Simulation summary

formula	symmetry	case	method	remark	result	measured
WMoO4	P-6m2	-3% biaxial strain in the (0001) plane	PET-OMat-S+D3(BJ) (machine-learned potential)	-	energy relative to the unstrained cell 49.98 meV/atom; mean in-plane stress, positive in tension -23.70 GPa	-
NaBi	P4/mmm	at 1 GPa	CHGNet 0.3.0 (machine-learned potential)	without LO-TO splitting	highest zone-center phonon frequency 122 cm-1	-
BaTi2Sb2S	P4/mmm	-	DFT (PBEsol)	-	volume 23.8 Å³/atom	-
SnPbGe2	P-4m2, #115	-	DFT (r2SCAN)	-	volume 30.4 Å³/atom	-
fluorite-type SrCl2	-	-	GW (G0W0@PBE)	-	calculated smallest direct gap 7.958 eV	band gap = 7.5 eV
WMo3S2Se6	Cm	-3% biaxial strain in the (100) plane	rev-vdW-DF2	-	calculated band gap 0.94 eV	-
NaMn2SnF9	C2/c	-	PBE+U	-	lattice constant a 7.073 Å; lattice constant b 13.29 Å; lattice constant c 7.747 Å; β of the conventional cell 92.40 °	-
ReCrO4	Immm, #71	-	DFT (PBEsol)	doubtful: it includes the strain energy of another functional's geometry	formation energy -1.87 eV/atom	-
MoSSe	P-6m2	-	PBE+D3(BJ)	-	lattice constant a 3.211 Å; lattice constant c 12.41 Å; density 6.205 g/cm³; mean distance to the nearest neighbour 2.464 Å; shortest distance from Se to its first shell of neighbours 2.514 Å; longest distance from Se to its first shell of neighbours 2.514 Å	-
CaZrNi4Ge4	C2/m, #12	+1% biaxial strain in the (100) plane, other dimensions held	DFT (PBEsol)	-	density of states within about 0.2 eV of the Fermi level 0.694 states/eV per atom; energy relative to the unstrained cell 2.226 meV/atom; mean in-plane stress, positive in tension 2.591 GPa	-
InGaNAs	P3m1, #156	-	DFT (PBEsol)	-	volume 18.6 Å³/atom	-
Ni7AuIn4	P2/m, #10	-	r2SCAN+rVV10	-	density of states within about 0.4 eV of the Fermi level 0.669 states/eV per atom	-